Computed values

formula	space group	case	theory	result
(001) N2TiZr surface	I4_1/amd	8.8 Å thick film	hybrid DFT (HSE06)	WF 2.07 eV
(110) HfKO3 surface	C2/c	7.7 Å thick film	HSE12s	EA 0.96 eV
Hf2N2Se	Immm	-	DFT (r2SCAN)	V/N 17.5 Å3/atom
(100) F3HMgRb2 surface	Immm	8.1 Å thick film	HISS+SOC	calculated smallest direct gap 5.043 eV